First-principles data

When substitutional antimony on the magnesium site in Mg₆TiO₈ (Fm3̄m, no. 225) (on 1 of 24 sublattice sites) is calculated with r2SCAN (remark: doubtful), the total spin magnetic moment of the cell is 1 μB.
When substitutional cadmium on the silicon site in gamma-magnesium orthosilicate (x_Cd = 25%) is calculated with DD-r²SCANH, the total spin magnetic moment of the cell is 2 μB and the largest atomic spin magnetic moment is 0.431 μB.
When Br substituting for Se in NaAlSe2 (I-42d) (1 in 16) is calculated with LDA (remark: doubtful: the moment doesn't fit the electron count, so bands are partly filled on this k-mesh), the total spin magnetic moment of the cell is 0.750 μB and the largest atomic spin magnetic moment is 0.067 μB.
When a neutral Mn vacancy in NaMnO4 (P21/c) (24-atom cell) is calculated with r2SCAN (remark: doubtful: the moment doesn't fit the electron count, so bands are partly filled on this k-mesh), the total spin magnetic moment of the cell is 4.562 μB and the largest atomic spin magnetic moment is 0.632 μB.
When substitutional selenium on the bromine site (6-fold site) in RbLiBr₂ (P4/nmm, no. 129) (on 1 of 16 sublattice sites) is calculated with r2SCAN, the total spin magnetic moment of the cell is 1 μB and the largest atomic spin magnetic moment is 0.577 μB.
When substitutional molybdenum on the tin site in ZrSnS₄ (Pmn2₁, no. 31) (on 1 of 4 sublattice sites) is calculated with rev-vdW-DF2 (remark: doubtful), the total spin magnetic moment of the cell is 0.224 μB and the largest atomic spin magnetic moment is 0.140 μB.
We ran PBEsol on substitutional yttrium on the cadmium site in stannite Cu₂CdGeTe₄ (on 1 of 4 sublattice sites) (remark: doubtful) and found that its total spin magnetic moment of the cell is 0.452 μB and its largest atomic spin magnetic moment is 0.060 μB.
We ran PBEsol on a neutral Ni vacancy (site 3 of 3) in CoPt3Ni2 (C2/m) (36-atom cell) (remark: doubtful) and found that its total spin magnetic moment of the cell is 25.4 μB.
When a neutral O interstitial in KAgCO3 (Pcca) (24-atom cell) is calculated with PBEsol, the total spin magnetic moment of the cell is 1.995 μB and the largest atomic spin magnetic moment is 0.616 μB.
When substitutional iridium on the hafnium site in c-hafnium(IV) nitride (on 1 of 12 sublattice sites) is calculated with r²SCAN+rVV10, the total spin magnetic moment of the cell is 1 μB and the largest atomic spin magnetic moment is 0.408 μB.
We ran r2SCAN on a neutral vacant aluminum site (site 2 of 3) in InGaAl₃N₅ (Imm2, no. 44) (supercell size: 50 atoms) and found that its total spin magnetic moment of the cell is 3 μB and its largest atomic spin magnetic moment is 0.542 μB.
We ran HSE06 on a neutral sulfur self-interstitial in manganese disulfide (MnS₂) (Pm, no. 6) (supercell size: 24 atoms) and found that its total spin magnetic moment of the cell is 0.000 μB and its largest atomic spin magnetic moment is 3.357 μB.
We ran AM05 on substitutional mercury on the thallium site in Cs₂TlAs (P2₁/m, no. 11) (x_Hg = 12.5%) (remark: doubtful) and found that its total spin magnetic moment of the cell is 0.000 μB and its largest atomic spin magnetic moment is 0.000 μB.
When substitutional antimony on the magnesium site in Mg₂PN₃ (Cmc2₁, no. 36) (x_Sb = 25%) is calculated with LDA (remark: doubtful), the total spin magnetic moment of the cell is 0.000 μB and the largest atomic spin magnetic moment is 0.000 μB.
When a neutral K vacancy in KAuBr6 (P-1) (32-atom cell) is calculated with LDA (remark: doubtful), the total spin magnetic moment of the cell is 0.107 μB and the largest atomic spin magnetic moment is 0.007 μB.
When substitutional antimony on the selenium site (site 2 of 2) in Mg₂SeTe (Cm, no. 8) (on 1 of 12 sublattice sites) is calculated with r²SCAN+rVV10, the total spin magnetic moment of the cell is 1 μB and the largest atomic spin magnetic moment is 0.360 μB.